Simulation summary

Cs2Li2TiO4 (space group P-1) was studied in CAM-B3LYP, where its calculated largest gap near EF equals 8.547 eV and its calculated highest occupied to lowest unoccupied eigenvalue gap equals 8.547 eV.

Be3ZnTe4 (space group P-43m) was studied in TASK, where its calculated largest gap near EF equals 2.855 eV and its calculated highest occupied to lowest unoccupied eigenvalue gap equals 2.855 eV.